Computed values

| Formula | Symmetry | Method | Remark | Bulk modulus B_0 [GPa] |
|---|---|---|---|---|
| Ba5S4Te | I4/m, #87 | PET-OMAD-S (machine-learned potential) | - | 41 |
| Sc2ZrCo3 | P4/mmm, #123 | PBEsol | - | 132 |
| Mg6AuZn | I4/mmm | PBEsol | - | 48 |
| Ca2Pd3Sb2 | C2/m, #12 | PET-MAD-S 1.6 (machine-learned potential) | - | 76 |
| NiAg2Al5 | R3m | PET-OMat-S (machine-learned potential) | - | 91 |
| KAs2 | C2/m, #12 | PBEsol | - | 24 |
| InGaSe3 | Cc | r2SCAN | - | 30 |
| Ni2AuIn | P6mm, #183 | PBEsol | - | 129 |
| Ge2BiSbTe6 | Cm, #8 | PET-OMat-S (machine-learned potential) | - | 30 |
| CaAuZn2Ga | Fmm2, #42 | PBEsol | - | 73 |
| PtNiSb4 | P2/m, #10 | PBEsol | - | 107 |
| Zr6CO2 | P-31m | PBEsol | - | 171 |
| Lu5Sc3C6 | P1, #1 | r2SCAN | - | 105 |
| InGa3Se4Te4 | P1, #1 | PET-MAD-S 1.6+D3(BJ) (machine-learned potential) | - | 33 |
| TiCuAl4 | I4/mmm, #139 | PBEsol | - | 82 |
| Na2TaBiO6 | R3, #146 | PBEsol | - | 129 |
| Ta2Pt4Ni3 | C2/m, #12 | PET-OMat-S (machine-learned potential) | - | 241 |
| CsBaTeF | P4/nmm, #129 | r2SCAN | - | 26 |
| Mn8Co | I4/mmm, #139 | PBEsol | not the ground state; doubtful | 310 |
| MoCuRu3Ni3 | Pmm2 | PBEsol | - | 255 |
| Zr6C2N | P4_2/mnm, #136 | PET-OMAD-S (machine-learned potential) | - | 157 |
| Hf3ZrMn2GaSb2 | Amm2, #38 | PBEsol | not the ground state | 100 |
| La4AlInO | I4mm, #107 | PBEsol | - | 56 |
| Ti6CuAlGa | P-6, #174 | PET-MAD-S 1.6 (machine-learned potential) | - | 113 |